Computed values

Cu2HfIn (space group Fm-3m)
functional: r2SCAN
bulk modulus: 137 GPa

Hf4Os3Ir (space group Im-3m)
functional: r2SCAN
bulk modulus: 231 GPa

CsEuBr2Cl (space group Pnma)
functional: r²SCAN+rVV10
bulk modulus: 22 GPa

Ca3GdSi8 (space group P-4m2)
functional: r2SCAN
bulk modulus: 72 GPa

LaAu2Ga (space group Cmcm)
functional: PBE
bulk modulus: 86 GPa

Gd2O2Te (space group I4/mmm)
functional: r2SCAN
bulk modulus: 83 GPa

SiO2 (space group P61)
functional: r2SCAN
bulk modulus: 24 GPa
experiment: SiO2 (amorphous): bulk modulus 37.8 GPa (298 K)

TiZn (space group P4/mmm)
functional: r2SCAN
bulk modulus: 117 GPa